DFT results

Compound & Space group & Method & Result & experiment \\
\hline
MgZnPo₂ & I4̄2d, no. 122 & r2SCAN shifted to the HSE06 gap + spin-orbit coupling & index of refraction at 589 nm for light polarized perpendicular to the c-axis 3.44; refractive index n_c at 589 nm 3.45 & - \\
GeCPH₆Cl₃ & P1, no. 1 & r2SCAN+rVV10 shifted to the HSE06 gap & principal refractive index at 589 nm (46° from a) 1.88; refractive index at 589 nm at 48° to the c axis 1.91; n (λ = 589 nm, E at 29° to b) 1.96 & - \\
Cu₂NiF₈ & P2₁/c, no. 14 & r2SCAN+U shifted to the HSE06 gap & n (E ∥ b, λ = 589 nm) 1.69; refractive index at 589 nm at 31° to the c axis 2.38; principal refractive index at 589 nm (50° from a) 2.44 & - \\
Ca₄Hf₄O₁₁ & Pm, no. 6 & r2SCAN shifted to the HSE06 gap & principal refractive index at 589 nm (43° from a) 2.31; n (E ∥ b, λ = 589 nm) 2.45; refractive index at 589 nm at 43° to the c axis 2.49 & - \\
CdZnTe₂ & P3m1, no. 156 & r2SCAN+rVV10 shifted to the HSE06 gap & index of refraction at 589 nm for light polarized perpendicular to the c-axis 2.94; refractive index n_c at 589 nm 3.08 & - \\
Rb4Cu2SbP & Amm2 & r2SCAN+rVV10 shifted to the HSE06 gap & refractive index n_a at 589 nm 3.13; n (E ∥ b, λ = 589 nm) 2.57; refractive index n_c at 589 nm 2.99 & - \\
La₂SiO₄(CN₂) & P2₁/c, no. 14 & r2SCAN shifted to the HSE06 gap & refractive index at 589 nm at 48° to the c axis 1.86; n (E ∥ b, λ = 589 nm) 1.94; principal refractive index at 589 nm (32° from a) 2.04 & - \\
AgBSe₂ & P1̄, no. 2 & r2SCAN+rVV10 shifted to the HSE06 gap & n (λ = 589 nm, E at 45° to b) 2.41; principal refractive index at 589 nm (37° from a) 2.78; n (λ = 589 nm, E at 46° to b) 3.11 & - \\
La2ScVO6 & P21/c & r2SCAN+U shifted to the HSE06 gap & refractive index at 589 nm at 47° to the c axis 2.11; n (E ∥ b, λ = 589 nm) 2.16; principal refractive index at 589 nm (12° from a) 2.17 & - \\
MgGa₂GeN₄ & I4̄2m, no. 121 & r2SCAN shifted to the HSE06 gap & index of refraction at 589 nm for light polarized perpendicular to the c-axis 2.24; refractive index n_c at 589 nm 2.26 & - \\
K2CeTbTe4 & P2/m & r2SCAN+rVV10 shifted to the HSE06 gap & index of refraction at 589 nm for light polarized perpendicular to the ab-plane 2.39; n (E ∥ b, λ = 589 nm) 2.61; refractive index n_a at 589 nm 2.62 & - \\
C₁₁H₁₄N₂O₄ & P2₁, no. 4 & r2SCAN+rVV10 shifted to the HSE06 gap & principal refractive index at 589 nm (36° from a) 1.54; refractive index at 589 nm at 30° to the c axis 2.07; n (E ∥ b, λ = 589 nm) 2.08 & - \\
Cs₂SeS₄ & C2/m, no. 12 & r2SCAN+rVV10 shifted to the HSE06 gap & refractive index (589 nm, nearly ⊥ bc plane) 2.15; n (E ∥ b, λ = 589 nm) 3.18; refractive index at 589 nm at 6° to the c axis 3.68 & - \\
Cs₂BeS₂ & P2₁/c, no. 14 & r2SCAN+rVV10 shifted to the HSE06 gap & index of refraction at 589 nm almost perpendicular to the ab-plane 1.91; n (E ∥ b, λ = 589 nm) 1.93; principal refractive index at 589 nm (4° from a) 1.97 & - \\
Tl₃ZnBr₅ & I4/mcm, no. 140 & r2SCAN+rVV10 shifted to the HSE06 gap & index of refraction at 589 nm for light polarized perpendicular to the c-axis 2.30; refractive index n_c at 589 nm 2.25 & - \\
Tl₃Sc₂USe₆ & C2/m, no. 12 & r2SCAN+rVV10 shifted to the HSE06 gap & principal refractive index at 589 nm (24° from a) 2.25; n (λ = 589 nm, E at 24° to b) 2.35; index of refraction at 589 nm almost perpendicular to the ab-plane 2.88 & - \\
In₂SnI₂Br₂ & C2/m, no. 12 & r2SCAN+rVV10 shifted to the HSE06 gap & refractive index at 589 nm at 10° to the c axis 2.67; n (E ∥ b, λ = 589 nm) 3.04; refractive index (589 nm, nearly ⊥ bc plane) 3.38 & - \\
HfVO4 & C2/m & r2SCAN+U shifted to the HSE06 gap & principal refractive index at 589 nm (9° from a) 2.02; n (E ∥ b, λ = 589 nm) 2.08; index of refraction at 589 nm almost perpendicular to the ab-plane 2.20 & - \\
BaSnBr₆ & C2/m, no. 12 & r2SCAN+rVV10 shifted to the HSE06 gap & refractive index at 589 nm at 29° to the c axis 2.11; n (E ∥ b, λ = 589 nm) 2.13; principal refractive index at 589 nm (46° from a) 2.34 & - \\
Li₂Mn(CO₃)(PO₄) & P2₁/m, no. 11 & r2SCAN+U shifted to the HSE06 gap & principal refractive index at 589 nm (18° from a) 1.64; n (E ∥ b, λ = 589 nm) 1.77; refractive index at 589 nm at 20° to the c axis 1.85 & - \\
Mg₆ZnFeO₈ & Cmmm, no. 65 & r2SCAN+U shifted to the HSE06 gap & refractive index n_a at 589 nm 1.86; n (E ∥ b, λ = 589 nm) 1.85; refractive index n_c at 589 nm 1.85 & - \\
TlRhMo₂O₈ & P3̄m1, no. 164 & r2SCAN shifted to the HSE06 gap & index of refraction at 589 nm for light polarized perpendicular to the c-axis 2.26; refractive index n_c at 589 nm 2.12 & - \\
RbKOsCl₆ & P312, no. 149 & r2SCAN+rVV10 shifted to the HSE06 gap & index of refraction at 589 nm for light polarized perpendicular to the c-axis 1.81; refractive index n_c at 589 nm 1.84 & - \\
Ag2SO4 & I-42m & r2SCAN shifted to the HSE06 gap & index of refraction at 589 nm for light polarized perpendicular to the c-axis 1.76; refractive index n_c at 589 nm 1.80 & Ag2SO4 (Fddd): refractive index = 1.758 \\